Calculations on a Ga atom (bonded to 4 O; 3.50 Å from the defect) at an O vacancy (charge 0; the missing O was bonded to 1 In, 2 Ga and 1 Zn; nearest metals In at 1.4 Å, Ga at 1.8 Å, Zn at 2.5 Å, Ga at 2.5 Å and Ga at 3.5 Å) in In-Ga-Zn oxide (amorphous, 1:2:1 metal atomic ratio) with DFT (r2SCAN) (remark: such values missed their lab check; a learned potential made the glass; the sign means little, as η is near 1) yield a ⁷¹Ga QCC (C_Q) of -19.2 MHz and an asymmetry parameter η of the electric field gradient tensor of 0.95.
With LAK on r2SCAN geometries, we obtain for a Ga atom (bonded to 4 O; 3.87 Å from the defect) at an O vacancy holding one H (charge +1; as H on metal; the missing O was bonded to 1 In and 3 Ga; nearest metals Ga at 2.0 Å, Ga at 2.3 Å, Ga at 2.4 Å, In at 2.5 Å and Ga at 3.7 Å) in InGaZnO<sub>4</sub> with an amorphous structure (remark: such values missed their lab check; a learned potential made the glass) a ⁷¹Ga QCC (C_Q) of -14.1 MHz.
With LAK on r2SCAN geometries, we obtain for a Ga atom (bonded to 4 O; 3.45 Å from the defect) at an O vacancy holding two H (charge +2; as one H on metal and a hydroxyl; the missing O was bonded to 1 In, 1 Ga and 2 Zn; nearest metals Ga at 1.7 Å, Zn at 2.1 Å, Zn at 2.3 Å, In at 2.8 Å and Ga at 3.5 Å) in In-Ga-Zn oxide (amorphous, 1:3:2 metal atomic ratio) (remark: such values missed their lab check; a learned potential made the glass) a ⁷¹Ga QCC (C_Q) of 18.4 MHz.
With r2SCAN with semicore states, we obtain for a Ga atom (bonded to 4 O at 1.80 to 1.91 Å) in In-Ga-Zn oxide (amorphous, 4:2:3 metal atomic ratio) (pristine structure from quench run 6) (remark: such values missed their lab check; a learned potential made the glass) a ⁷¹Ga QCC (C_Q) of -19.3 MHz.
With r2SCAN with semicore states, we obtain for a Ga atom (bonded to 4 O at 1.81 to 1.90 Å) in amorphous In-Ga-Zn oxide (In:Ga:Zn = 3:2:1) (defect-free, quenched sample 2) (remark: such values missed their lab check; a learned potential made the glass) a ⁷¹Ga QCC (C_Q) of 19.1 MHz.
Calculations on a Ga atom (bonded to 4 O; 2.84 Å from the defect) at an O vacancy holding two H (charge +2; as one H on metal and a hydroxyl; the missing O was bonded to 4 Ga; nearest metals Ga at 1.8 Å, Ga at 2.1 Å, Ga at 2.2 Å, Ga at 2.4 Å and Ga at 3.3 Å) in Ga<sub>2</sub>O<sub>3</sub> with an amorphous structure with LAK on r2SCAN geometries (remark: such values missed their lab check; a learned potential made the glass) yield a ⁷¹Ga QCC (C_Q) of -18.4 MHz.
With DFT (r2SCAN), we obtain for a Ga atom (bonded to 5 O; to 4 O without the defect; 3.51 Å from the defect) at an O vacancy holding one H (charge -1; as H on metal; the missing O was bonded to 2 In and 2 Ga; nearest metals Ga at 1.9 Å, Ga at 2.4 Å, In at 2.5 Å, In at 2.6 Å and In at 2.7 Å) in amorphous InGaO_x (In/Ga = 1/2) (remark: such values missed their lab check; a learned potential made the glass; metals trap two of the electrons, and in HSE06 such forms are almost never as stable as charge +1) a ⁷¹Ga QCC (C_Q) of -16.5 MHz and an asymmetry parameter η of the electric field gradient tensor of 0.27.
Calculations on a Ga atom (bonded to 4 O; 3.50 Å from the defect) at an O vacancy holding one H (charge -1; as H on metal; the missing O was bonded to 1 In, 1 Ga and 2 Zn; nearest metals In at 1.8 Å, Zn at 2.0 Å, Zn at 2.3 Å, Ga at 2.7 Å and Ga at 3.5 Å) in amorphous In-Ga-Zn oxide (In:Ga:Zn = 2:1:1) with HSE06 on r2SCAN geometries (remark: such values missed their lab check; a learned potential made the glass; it may ionize in a larger cell; metals trap two of the electrons, and in HSE06 such forms are almost never as stable as charge +1) yield a ⁷¹Ga QCC (C_Q) of 24.4 MHz.